First-principles data

- Na2ZnSiSe4 [I-4, tetragonal]: AM05 electron band mass 0.23 mₑ
- carbon diselenide (CSe2) [P4_2/mnm, tetragonal]: rVV10 (remark: doubtful) electron band mass 0.82 mₑ
- Hf2Zr2S7Se [P3m1, trigonal]: HSE12 electron band mass 0.65 mₑ
- TiSi2O6 [C2, monoclinic], ε_[010] = +3.6%, uniaxial: PBEsol (remark: doubtful) electron band mass 4.13 mₑ
- Cu2InAlO4 [P2/m]: PBEsol electron band mass 0.57 mₑ
- In3GaTe4 [P3m1]: r²SCAN+D3(BJ) electron band mass 0.10 mₑ
- PbCaSn2O6 [P4/mmm, tetragonal]: r2SCAN electron band mass 0.27 mₑ
- C10H8Cl2CuI2N2 [P-1, triclinic]: HSE06+D3(BJ) (remark: doubtful) electron band mass 2.96 mₑ
- B-divanadium pentoxide: PBEsol (remark: doubtful) electron band mass 1.21 mₑ
- C6H18BGaO [P2_1/c, monoclinic], at a pressure of 0.5 GPa: TM electron band mass 0.92 mₑ
- Cs2InBr5 [P4/mmm, tetragonal], in the Cs2InCl5 lattice: PBEsol electron band mass 0.38 mₑ
- Y2GaAlN4 [C2/m], +0.5% uniaxial strain along [010]: PBEsol (remark: doubtful) electron band mass 0.36 mₑ